Within Eliashberg theory (on r2SCAN's linear response, with PBEsol's spin-orbit correction), CaYIr4 (P-6m2) is found to have a product of λ and the phonons' mean square energy in r2SCAN, with any correction for spin-orbit coupling of 117 meV² and a logarithmic mean energy of the phonons that couple of 14.4 meV. Within r2SCAN, AlCTi2 MAX phase (P6_3/mmc, no. 194) is found to have a product of λ and the phonons' mean square energy in r2SCAN, with any correction for spin-orbit coupling of 293 meV² and a logarithmic mean energy of the phonons that couple in r2SCAN, with any correction for spin-orbit coupling of 35.2 meV. Within r2SCAN, Cu4Ge (I4/m, no. 87) is found to have a product of λ and the phonons' mean square energy in r2SCAN, with any correction for spin-orbit coupling of 83 meV² and a logarithmic mean energy of the phonons that couple of 14.7 meV. Within r2SCAN, CNY4 (Imma, no. 74) is found to have a product of λ and the phonons' mean square energy in r2SCAN, with any correction for spin-orbit coupling of 251 meV² and a logarithmic mean energy of the phonons that couple of 22.1 meV. Mg4Pt7Ga6 (Im-3m) was studied in Eliashberg theory (on r2SCAN's linear response, with PBEsol's spin-orbit correction), where its product of λ and the phonons' mean square energy in r2SCAN, with any correction for spin-orbit coupling equals 110 meV² and its logarithmic mean energy of the phonons that couple equals 12.4 meV. Within Eliashberg theory (on r2SCAN's linear response, with PBEsol's spin-orbit correction), HfSbZr (Pnma, no. 62) is found to have a product of λ and the phonons' mean square energy in r2SCAN, with any correction for spin-orbit coupling of 105 meV² and a logarithmic mean energy of the phonons that couple in r2SCAN, with any correction for spin-orbit coupling of 12.6 meV. Within r2SCAN, beta1-AlCu3 is found to have a product of λ and the phonons' mean square energy in r2SCAN, with any correction for spin-orbit coupling of 112 meV² and a logarithmic mean energy of the phonons that couple in r2SCAN, with any correction for spin-orbit coupling of 12.3 meV. Ni4Si (I4/m, no. 87) was studied in r2SCAN, where its product of λ and the phonons' mean square energy in r2SCAN, with any correction for spin-orbit coupling equals 110 meV² and its logarithmic mean energy of the phonons that couple equals 22.0 meV.